Within PBEsol, Ta8Ag3Au (P1) (remark: doubtful: it relaxed to a cell whose proportions differ from the given one's by over 8%) is found to have a V/N of 17.5 Å^3/atom.

A neutral Al vacancy defect in AlZnIr2Mn2Ti2 (P-4m2) (32-atom supercell, elemental reference states) was studied in SevenNet-l3i5 (machine-learned potential), where its formation energy E_f equals 2.75 eV.

A neutral O vacancy defect (6-fold site) in TcSrO3 (Imma) (30-atom supercell, elemental reference states) was studied in MACE-MPA-0 (machine-learned potential), where its formation energy E_f equals 4.55 eV.

Within r2SCAN, the (001) surface of KAlS2 (C2/c) (10.1 Å film) is found to have an ionisation energy of 5.92 eV.

Within r2SCAN+D3(BJ), a neutral Sc-on-La antisite defect in ScLaMg6 (P4/mmm) (supercell of 32 atoms) is found to have a DOS within ~0.4 eV of EF of 0.503 states/eV per atom.

Within HSE06, the (101) facet of CoNb4As (P4/mcc) (5.9 Å thick) is found to have an E_vac − EF of 3.93 eV.

The (001) surface of Zr4CuSe4S4 (F-43m) (10.4 Å film) was studied in HSEsol, where its DOS within ~0.2 eV of EF equals 0.267 states/eV per atom.

Substitutional C on the Se site (site 1 of 4) in 4H(a)-TaSe2 (1-in-32 replacement) was studied in r2SCAN+D3(BJ) (remark: doubtful: the cells may differ in a second way, such as a distortion that only some of them made, so their differences needn't come from the stated change), where its ΔE_sub equals 2.32 eV.

Within AM05, InY3Mg2 (P4/mmm) is found to have a DOS within ~0.2 eV of EF of 1.036 states/eV per atom.

Within LC-ωPBE, Te substituting for Cl (2-fold site) in NbCl3I (C2/m) (1 in 18) is found to have a theoretical E_LUMO − E_HOMO of 5.546 eV, a total spin moment per cell of 1 Bohr magnetons and a largest local spin magnetic moment μ_spin of 0.715 Bohr magnetons.

BaZnO2 (Cmcm) was studied in WC, where its formation energy from the elements equals -2.23 eV/atom.

Ti2OsRu3Si2 (Pn-3m) was studied in MS-PBEl, where its ΔE_mix vs. Fm-3m TiRu2Si and Fm-3m TiOs2Si equals -0.992 meV/atom.

AgNi2Pd3V6 (C2/m) was studied in r2SCAN, where its formation energy from the elements equals -0.05 eV/atom.

Within PBEsol, substitutional Ni on the Co site in L21 AlCo2Ti (1-in-16 replacement) is found to have a cell parameter a of 5.766 Å, an avg. dopant–NN distance (8 neighbors) of 2.504 Å and a per-atom volume change ΔV/V0 of 0.189 %.

A neutral vanadium vacancy defect in VNb4Si3 (C2/c) (supercell of 32 atoms) was studied in HSE06, where its DOS within ~0.4 eV of EF equals 0.478 states/eV per atom.

Within PBEsol, La2Sc2O4SeS (Amm2) is found to have a formation energy from the elements of -3.06 eV/atom.

Within TM, NbTa2N3 (P6_3/mmc) is found to have a DOS within ~0.4 eV of EF of 0.270 states/eV per atom.

Within r2SCAN-L, substitutional Pt on the Pd site in PdY2As2 (P6_3mc) (1-in-8 replacement) (remark: doubtful) is found to have a DOS within ~0.4 eV of EF of 0.203 states/eV per atom.

Within HSE06, GeSiO4 (Cmmm) is found to have a theoretical band gap of 5.38 eV.

SnLa2O5 (Pbam) was studied in HSE06, where its V/N equals 13.5 Å^3/atom.

Within LDA, the (110) surface of Fe2GeSi (P4/mmm) (3.9 Å film) is found to have an E_vac − EF of 4.74 eV.

The (001) facet of MoEuO4 (I4_1/a) (5.8 Å thick) was studied in r2SCAN+SOC (remark: doubtful: it includes the strain energy of another functional's geometry), where its surface formation energy equals 0.59 J m⁻².

Within CAM-B3LYP, Ga4As3Bi (C2) (remark: doubtful) is found to have a theoretical width of the largest electronic gap close to EF of 1.722 eV and a theoretical E_LUMO − E_HOMO of 1.722 eV.

Within SevenNet-l3i5 (machine-learned potential), MgPbAsO4F (C2/c) is found to have a V/N of 13.9 Å^3/atom.